First-principles data

Within ωB97M-V//ωB97X-D3(BJ), gaseous SiMe3(OtBu) (name: (tert-butoxy)trimethylsilane) is found to have an O 2p weight in the hole orbital created by vertical ionization of 49 %, a C 2p weight in the hole orbital created by vertical ionization of 39 %, a H 1s weight in the hole orbital created by vertical ionization of 4 % and an rms radius of the hole orbital for vertical ionization of 2.0 Å.
gaseous AcOtBu (name: tert-butyl acetate) was studied in ωB97M-V//ωB97X-D3(BJ), where its O 2p weight in the hole orbital created by vertical ionization equals 79 %, its C 2p weight in the hole orbital created by vertical ionization equals 15 % and its rms radius of the hole orbital for vertical ionization equals 1.6 Å.
Within ωB97M-V//ωB97X-D3(BJ), gaseous Ca(O2CH)2 (name: bis(formato)calcium) is found to have an O 2p weight in the hole orbital created by vertical ionization of 83 %, a H 1s weight in the hole orbital created by vertical ionization of 12 % and an rms radius of the hole orbital for vertical ionization of 2.6 Å.
gaseous GeH3(OiPr) (name: isopropoxygermane) was studied in ωB97M-V//ωB97X-D3(BJ), where its O 2p weight in the hole orbital created by vertical ionization equals 66 %, its H 1s weight in the hole orbital created by vertical ionization equals 17 %, its C 2p weight in the hole orbital created by vertical ionization equals 14 % and its rms radius of the hole orbital for vertical ionization equals 1.6 Å.
Within ωB97M-V//ωB97X-D3(BJ), gaseous WO2(OH)2 (name: dihydroxodioxotungsten) is found to have an O 2p weight in the hole orbital created by vertical ionization of 98 % and an rms radius of the hole orbital for vertical ionization of 1.6 Å.
Within ωB97M-V//ωB97X-D3(BJ), gaseous IrO2Cl2 (name: dichlorodioxoiridium) is found to have an O 2p weight in the hole orbital created by vertical ionization of 51 %, an Ir 5d weight in the hole orbital created by vertical ionization of 39 %, a Cl 3p weight in the hole orbital created by vertical ionization of 9 % and an rms radius of the hole orbital for vertical ionization of 1.6 Å.
gaseous AsOBr (name: bromooxoarsenic) was studied in ωB97M-V//ωB97X-D3(BJ), where its O 2p weight in the hole orbital created by vertical ionization equals 55 %, its Br 4p weight in the hole orbital created by vertical ionization equals 29 %, its As 4s weight in the hole orbital created by vertical ionization equals 7 %, its As 4p weight in the hole orbital created by vertical ionization equals 7 % and its rms radius of the hole orbital for vertical ionization equals 1.9 Å.
gaseous GeMe2(OMe)2 (name: dimethoxydimethylgermane) was studied in ωB97M-V//ωB97X-D3(BJ), where its O 2p weight in the hole orbital created by vertical ionization equals 71 %, its C 2p weight in the hole orbital created by vertical ionization equals 13 %, its H 1s weight in the hole orbital created by vertical ionization equals 13 % and its rms radius of the hole orbital for vertical ionization equals 2.0 Å.
Within ωB97M-V//ωB97X-D3(BJ), gaseous SeO2(OH) (name: hydroxodioxoselenium) (remark: spin-contaminated) is found to have an O 2p weight in the hole orbital created by vertical ionization of 75 %, a Se 4p weight in the hole orbital created by vertical ionization of 10 %, a Se 4s weight in the hole orbital created by vertical ionization of 10 % and an rms radius of the hole orbital for vertical ionization of 1.5 Å.
Within ωB97M-V//ωB97X-D3(BJ), gaseous PbOCl (name: chlorooxolead) is found to have an O 2p weight in the hole orbital created by vertical ionization of 48 %, a Cl 3p weight in the hole orbital created by vertical ionization of 20 %, a Pb 6s weight in the hole orbital created by vertical ionization of 14 %, a Pb 6p weight in the hole orbital created by vertical ionization of 14 % and an rms radius of the hole orbital for vertical ionization of 2.0 Å.
gaseous HfCl3(OiPr) (name: trichloro(isopropoxo)hafnium) was studied in ωB97M-V//ωB97X-D3(BJ), where its O 2p weight in the hole orbital created by vertical ionization equals 47 %, its Cl 3p weight in the hole orbital created by vertical ionization equals 18 %, its C 2p weight in the hole orbital created by vertical ionization equals 16 %, its H 1s weight in the hole orbital created by vertical ionization equals 14 % and its rms radius of the hole orbital for vertical ionization equals 2.1 Å.
gaseous OiPr (name: isopropoxyl radical) was studied in ωB97M-V//ωB97X-D3(BJ), where its O 2p weight in the hole orbital created by vertical ionization equals 76 %, its C 2p weight in the hole orbital created by vertical ionization equals 12 %, its H 1s weight in the hole orbital created by vertical ionization equals 10 % and its rms radius of the hole orbital for vertical ionization equals 1.3 Å.
gaseous ZnH(OtBu) (name: (tert-butoxo)hydridozinc) was studied in ωB97M-V//ωB97X-D3(BJ), where its O 2p weight in the hole orbital created by vertical ionization equals 72 %, its C 2p weight in the hole orbital created by vertical ionization equals 18 % and its rms radius of the hole orbital for vertical ionization equals 1.4 Å.
gaseous Cu(OMe)2 (name: dimethoxocopper) was studied in ωB97M-V//ωB97X-D3(BJ) (remark: spin-contaminated), where its O 2p weight in the hole orbital created by vertical ionization equals 72 %, its Cu 3d weight in the hole orbital created by vertical ionization equals 14 %, its H 1s weight in the hole orbital created by vertical ionization equals 10 % and its rms radius of the hole orbital for vertical ionization equals 1.4 Å.
gaseous SO2F (name: fluorodioxosulfur) was studied in ωB97M-V//ωB97X-D3(BJ), where its O 2p weight in the hole orbital created by vertical ionization equals 49 %, its S 3s weight in the hole orbital created by vertical ionization equals 18 %, its S 3p weight in the hole orbital created by vertical ionization equals 18 %, its F 2p weight in the hole orbital created by vertical ionization equals 9 %, its vacated-MO fraction outside the free atoms' occupied AO shells (vertical ionization) equals 7 % and its rms radius of the hole orbital for vertical ionization equals 1.5 Å.
Within ωB97M-V//ωB97X-D3(BJ), gaseous Li(OH) (name: hydroxolithium) is found to have an O 2p weight in the hole orbital created by vertical ionization of 98 % and an rms radius of the hole orbital for vertical ionization of 1.0 Å.
Within ωB97M-V//ωB97X-D3(BJ), gaseous GeMe(OMe)3 (name: trimethoxy(methyl)germane) is found to have an O 2p weight in the hole orbital created by vertical ionization of 76 %, a H 1s weight in the hole orbital created by vertical ionization of 14 %, a C 2p weight in the hole orbital created by vertical ionization of 8 % and an rms radius of the hole orbital for vertical ionization of 2.0 Å.
Within ωB97M-V//ωB97X-D3(BJ), gaseous OtBu (name: tert-butoxyl radical) is found to have an O 2p weight in the hole orbital created by vertical ionization of 74 %, a C 2p weight in the hole orbital created by vertical ionization of 19 % and an rms radius of the hole orbital for vertical ionization of 1.4 Å.
gaseous LaCl2(OMe) (name: dichloro(methoxo)lanthanum) was studied in ωB97M-V//ωB97X-D3(BJ), where its O 2p weight in the hole orbital created by vertical ionization equals 64 %, its Cl 3p weight in the hole orbital created by vertical ionization equals 14 %, its H 1s weight in the hole orbital created by vertical ionization equals 12 %, its C 2p weight in the hole orbital created by vertical ionization equals 5 % and its rms radius of the hole orbital for vertical ionization equals 2.0 Å.
Within ωB97M-V//ωB97X-D3(BJ), gaseous As(OEt)3 (name: triethoxyarsine) is found to have an O 2p weight in the hole orbital created by vertical ionization of 55 %, an As 4p weight in the hole orbital created by vertical ionization of 19 %, an As 4s weight in the hole orbital created by vertical ionization of 12 %, a H 1s weight in the hole orbital created by vertical ionization of 7 %, a C 2p weight in the hole orbital created by vertical ionization of 4 % and an rms radius of the hole orbital for vertical ionization of 1.9 Å.
Within ωB97M-V//ωB97X-D3(BJ), gaseous TaF4(OiPr) (name: tetrafluoro(isopropoxo)tantalum) is found to have an O 2p weight in the hole orbital created by vertical ionization of 45 %, a C 2p weight in the hole orbital created by vertical ionization of 36 %, a F 2p weight in the hole orbital created by vertical ionization of 7 %, a H 1s weight in the hole orbital created by vertical ionization of 5 % and an rms radius of the hole orbital for vertical ionization of 1.8 Å.
Within ωB97M-V//ωB97X-D3(BJ), gaseous CHF2O (name: difluoromethoxy radical) is found to have an O 2p weight in the hole orbital created by vertical ionization of 84 %, a F 2p weight in the hole orbital created by vertical ionization of 14 % and an rms radius of the hole orbital for vertical ionization of 1.1 Å.
Within ωB97M-V//ωB97X-D3(BJ), gaseous SiMe2(OMe)2 (name: dimethoxydimethylsilane) is found to have an O 2p weight in the hole orbital created by vertical ionization of 48 %, a C 2p weight in the hole orbital created by vertical ionization of 33 %, a H 1s weight in the hole orbital created by vertical ionization of 10 % and an rms radius of the hole orbital for vertical ionization of 2.0 Å.
gaseous WO2Cl2 (name: dichlorodioxotungsten) was studied in ωB97M-V//ωB97X-D3(BJ), where its O 2p weight in the hole orbital created by vertical ionization equals 96 % and its rms radius of the hole orbital for vertical ionization equals 1.6 Å.
gaseous PbOF (name: fluorooxolead) was studied in ωB97M-V//ωB97X-D3(BJ), where its O 2p weight in the hole orbital created by vertical ionization equals 61 %, its Pb 6s weight in the hole orbital created by vertical ionization equals 14 %, its Pb 6p weight in the hole orbital created by vertical ionization equals 14 %, its F 2p weight in the hole orbital created by vertical ionization equals 7 % and its rms radius of the hole orbital for vertical ionization equals 1.8 Å.
gaseous MgF(OH) (name: fluoro(hydroxo)magnesium) was studied in ωB97M-V//ωB97X-D3(BJ), where its O 2p weight in the hole orbital created by vertical ionization equals 98 % and its rms radius of the hole orbital for vertical ionization equals 0.9 Å.
gaseous GaF2(OH) (name: difluoro(hydroxo)gallium) was studied in ωB97M-V//ωB97X-D3(BJ), where its O 2p weight in the hole orbital created by vertical ionization equals 92 %, its F 2p weight in the hole orbital created by vertical ionization equals 4 % and its rms radius of the hole orbital for vertical ionization equals 1.1 Å.
Within ωB97M-V//ωB97X-D3(BJ), gaseous AlCl2(OiPr) (name: dichloro(isopropoxo)aluminium) is found to have an O 2p weight in the hole orbital created by vertical ionization of 49 %, a C 2p weight in the hole orbital created by vertical ionization of 21 %, a H 1s weight in the hole orbital created by vertical ionization of 16 %, a Cl 3p weight in the hole orbital created by vertical ionization of 10 % and an rms radius of the hole orbital for vertical ionization of 1.8 Å.
Within ωB97M-V//ωB97X-D3(BJ), gaseous Pb(OH)3 (name: trihydroxolead) is found to have an O 2p weight in the hole orbital created by vertical ionization of 52 %, a Pb 6s weight in the hole orbital created by vertical ionization of 28 %, a Pb 6p weight in the hole orbital created by vertical ionization of 14 % and an rms radius of the hole orbital for vertical ionization of 2.0 Å.
gaseous GeO2 (name: germanium dioxide) was studied in ωB97M-V//ωB97X-D3(BJ), where its O 2p weight in the hole orbital created by vertical ionization equals 98 % and its rms radius of the hole orbital for vertical ionization equals 1.8 Å.
Within ωB97M-V//ωB97X-D3(BJ), gaseous Ge(OEt)4 (name: tetraethoxygermane) is found to have an O 2p weight in the hole orbital created by vertical ionization of 74 %, a C 2p weight in the hole orbital created by vertical ionization of 17 %, a H 1s weight in the hole orbital created by vertical ionization of 7 % and an rms radius of the hole orbital for vertical ionization of 2.1 Å.
gaseous GaH2(OtBu) (name: (tert-butoxo)dihydridogallium) was studied in ωB97M-V//ωB97X-D3(BJ), where its O 2p weight in the hole orbital created by vertical ionization equals 64 %, its C 2p weight in the hole orbital created by vertical ionization equals 22 %, its Ga 4p weight in the hole orbital created by vertical ionization equals 5 % and its rms radius of the hole orbital for vertical ionization equals 1.5 Å.